Within a dielectric-dependent hybrid with spin–orbit coupling, β-Ga₁.₇₅Al₀.₂₅O₃/β-In₀.₂₅Al₀.₇₅GaO₃ (substrate: β-Al₀.₅Ga₁.₅O₃(001)) (remark: this method failed a lab check: barrier for holes) is found to have a barrier height for holes going from β-Ga1.75Al0.25O3 to β-In0.25Al0.75GaO3 of 0.0170 eV.
In(101) on a Ni(111) substrate was studied in r2SCAN+rVV10, where its separation work equals 2.68 J/m^2, its smallest cross-interface atomic separation equals 2.49 angstrom and its Φ(In) − Φ(Ni) equals -0.990 eV.
the Ba/Cd₂SeTe(110) contact was studied in r²SCAN, where its interfacial energy σ equals -3.56 J/m^2.
Within r2SCAN+rVV10 with HSE06 band edges, P63/mmc MnTe(0001) on F-43m ZnTe(111)A, fit 2 is found to have a barrier height for holes going from MnTe to ZnTe of 0.834 eV and a barrier height for electrons going from ZnTe to MnTe of -0.134 eV.
WSi₂(001) on a GaS(0001) substrate was studied in r2SCAN+rVV10 (remark: this method failed a lab check: work of separation), where its separation work equals 0.447 J/m^2.
PbSe(110) on a GaSb(110) substrate was studied in r2SCAN+rVV10, where its separation work equals 0.917 J/m^2, its smallest cross-interface atomic separation equals 2.50 angstrom and its interfacial dipole energy equals -0.484 eV.
SnS₂(0001) on a CdZnTe₂(112) [zincblende (110)] substrate was studied in r2SCAN+rVV10, where its separation work equals 0.180 J/m^2, its smallest cross-interface atomic separation equals 3.49 angstrom and its interfacial dipole energy equals 0.0503 eV.
Within HSE06 with spin–orbit coupling, AlP₀.₄₃₇₅As₀.₅₆₂₅/Al₀.₉₃₇₅Ga₀.₀₆₂₅As₀.₉₃₇₅P₀.₀₆₂₅ (substrate: GaAs(001)) is found to have a barrier height for electrons going from AlP0.4375As0.5625 to Al0.9375Ga0.0625As0.9375P0.0625 of 0.232 eV, a barrier height for holes going from AlP0.4375As0.5625 to Al0.9375Ga0.0625As0.9375P0.0625 of -0.163 eV, a calculated bandgap of AlP0.4375As0.5625 of 1.91 eV and a calculated bandgap of Al₀.₉₃₇₅Ga₀.₀₆₂₅As₀.₉₃₇₅P₀.₀₆₂₅ of 1.98 eV.